Calculated properties

r2SCAN meta-GGA predicts that MgZn2O3 (P3m1, No. 156) (ordering with P3m1 symmetry, 17% of pairs unlike) (remark: doubtful: it includes the strain energy of another functional's geometry) has a relative energy vs. P63mc ordering of 1.432 meV/atom.
rSCAN gives ZrSiC2 (P3m1, No. 156) (ordering with P3m1 symmetry, 12% of pairs unlike) (remark: doubtful: it includes the strain energy of another functional's geometry) a relative energy vs. P63mc ordering of -64.52 meV/atom.
DFT (PBEsol) gives WAsBr (P-3m1, No. 164) (remark: doubtful: it includes the strain energy of another functional's geometry) a relative energy vs. P63mc ordering of 23.38 meV/atom.
revPBE gives TiSiC2 (P3m1) (P3m1 order with 25% unlike pairs) (remark: doubtful: it includes the strain energy of another functional's geometry) a relative energy vs. P63mc ordering of -35.13 meV/atom.
PET-MAD-S 1.6 (machine-learned potential) gives Ga2AlN3 (P3m1, No. 156) (ordering with P3m1 symmetry, 33% of pairs unlike) a relative energy vs. P63mc ordering of 0.118 meV/atom.
RPBE gives TaSiC2 (P3m1) (P3m1 order with 25% unlike pairs) (remark: doubtful: it includes the strain energy of another functional's geometry) a relative energy vs. P63mc ordering of -81.86 meV/atom.
PET-OMat-S (machine-learned potential) gives In3PAs2 (P3m1, No. 156) (ordering with P3m1 symmetry, 17% of pairs unlike) a relative energy vs. P63mc ordering of -0.342 meV/atom.
r2SCAN meta-GGA gives TaSSe (P-6m2, No. 187) (remark: doubtful: it includes the strain energy of another functional's geometry) a relative energy vs. P63mc ordering of 4.290 meV/atom.